Computed values

Task: estimate the HSE06 on r2SCAN+rVV10 geometries result for an isolated slab with 8 metal-atom layers built from bulk ferroelectric Pca21 HfO2 in the (110) orientation (polar c axis, +3% in-plane biaxial strain, unpassivated) (remark: not checked against measurements; the k-mesh can miss a band edge).
Answer: electron affinity (from the bulk band edge, mean of both faces) 0.87 eV

Q: What does one-shot HSE06 on r2SCAN+rVV10 orbitals and geometries give for a free-standing (111) film of 5 cation layers cut from monoclinic (P21/c) Hf0.5Zr0.5O2 (Hf and Zr in alternate planes, with 1 HF taken up on each face per 49 Å² cell) (remark: not checked against measurements; sensitive to the arrangement of H; the k-mesh can miss a band edge)?
A: The electron affinity (from the bulk band edge, mean of both faces) is 2.97 eV.